| Compound | Space group | System | Functional | Computed bandgap [eV] |
|---|---|---|---|---|
| Nb$_2$TaSiGe$_5$ | C2 | +2.4% biaxial strain in the (001) plane, other dimensions held | PBEsol | 0.00 |
| Mg$_3$Ni$_2$In$_2$ | R$\bar{3}$m | - | LDA | 0.00 |
| Zr3Ru2Pt | P4/mmm | +2% biaxial strain in the (001) plane | PBEsol | 0.00 |
| orthorhombic potassium aluminate | - | -1.6% biaxial strain in the (001) plane | HLE16 | 6.24 |